Calculated properties

In4PAs2Sb (I-4), As_i[0], 32-atom supercell, referenced to the pure elements
functional: LDA
remark: doubtful: it includes the strain energy of another functional's geometry
formation energy E_f: 2.16 eV

MnAuSe4 (P2/m), Cd substituting for Mn, 25% Cd
functional: r2SCAN
mean density of states in a window of roughly ±0.4 eV centred on E_F: 0.359 states/eV per atom
spin polarization around the Fermi energy: -6.54 %
net spin magnetization integrated over the cell: 8.21 μ_B
maximum local spin moment: 3.130 μ_B